Calculated properties

With r2SCAN, we obtain for a (10-10)-oriented SnKP surface [P63mc, hexagonal] a work function of 3.0 eV.

With r2SCAN, we obtain for a (100)-oriented Hf2SiN4 surface [Fd-3m, cubic] a work function of 4.7 eV.

With r2SCAN, we obtain for a (0001)-oriented Ir3Os surface [P63/mmc, hexagonal] a work function of 5.5 eV.

Calculations on the (11-20) surface of Zr9O2N4 [P-3c1] with r2SCAN yield a work function of 3.5 eV.

With PBEsol, we obtain for the (010) surface of BaPd [Cmcm] a work function of 2.1 eV.

Calculations on the (001) surface of CuHg [P4/nmm] with r2SCAN yield a work function of 4.3 eV.

Calculations on a (013)-oriented RuTaSi surface [Pnma, orthorhombic] with r2SCAN yield a work function of 4.5 eV.

Calculations on a (01-18)-oriented V2TaC2 surface [R-3m, rhombohedral] with r2SCAN yield a work function of 3.8 eV.

With r2SCAN+rVV10, we obtain for a (0001)-oriented Nb2SnBiS4 surface [P-3m1, trigonal] a work function of 6.0 eV.

With r2SCAN, we obtain for a (012)-oriented Co2FeSi3 surface [P212121, orthorhombic] a work function of 4.8 eV.

With r2SCAN, we obtain for a (11-20)-oriented Pb4AuPt3 surface [P-3m1, trigonal] a work function of 4.3 eV.

With r2SCAN, we obtain for a (001)-oriented Ti6Ge5 surface [Ibam, orthorhombic] a work function of 3.5 eV.

With r2SCAN, we obtain for a (211)-oriented cubic Laves phase Be2Cu surface a work function of 4.8 eV.

Calculations on a (210)-oriented TiGe surface [Pnma, orthorhombic] with PBEsol yield a work function of 4.4 eV.

With r2SCAN, we obtain for the (210) surface of HfRe [Pm-3m] a work function of 4.0 eV.

Calculations on the (100) surface of HfTi2Al [I4/mmm] with r2SCAN yield a work function of 4.0 eV.

With PBEsol, we obtain for a (101)-oriented Ta5C3N3 surface [C2/m, monoclinic] a work function of 3.7 eV.

With r2SCAN, we obtain for the (130) surface of AlIr2O6 [Pbcn] a work function of 6.0 eV.

With r2SCAN+rVV10, we obtain for the (0001) surface of CsSc3Te4 [P-3m1] a work function of 1.9 eV.

With r2SCAN, we obtain for a (102)-oriented Pd2CaAs2 surface [I4/mmm, tetragonal] a work function of 3.7 eV.

Calculations on a (201)-oriented Bi2AgTe4 surface [C2/m, monoclinic] with r2SCAN+rVV10 yield a work function of 4.9 eV.

Calculations on a (10-11)-oriented Ni3MgB2 surface [P6222, hexagonal] (no spin) with r2SCAN yield a work function of 4.5 eV.

Calculations on a (221)-oriented L12 Ag3Mg surface with r2SCAN yield a work function of 4.1 eV.

With r2SCAN, we obtain for a (10-12)-oriented ZnTi2O surface [P63/mmc, hexagonal] a work function of 3.5 eV.

Calculations on a (10-1)-oriented RuBi6O12 surface [P-1, triclinic] with r2SCAN yield a work function of 4.5 eV.

With r2SCAN+rVV10, we obtain for a (11-21)-oriented AuCs2 surface [P63/mmc, hexagonal] a work function of 1.9 eV.

With r2SCAN, we obtain for a (001)-oriented Zr4GaP2Se4 surface [P2/m, monoclinic] a work function of 4.4 eV.

With r2SCAN, we obtain for a (201)-oriented Ga4LaGe2 surface [C2, monoclinic] a work function of 4.0 eV.

Calculations on a (101)-oriented hafnium diarsenide surface [Pnma, orthorhombic] with r2SCAN yield a work function of 4.1 eV.

With r2SCAN, we obtain for a (30-32)-oriented Ga2La6Ge surface [P-62m, hexagonal] a work function of 2.9 eV.

Calculations on a (201)-oriented WNb2B2 surface [P4/mbm, tetragonal] with r2SCAN yield a work function of 4.5 eV.

With r2SCAN, we obtain for a (301)-oriented Ni4AgO8 surface [I4/m, tetragonal] a work function of 6.0 eV.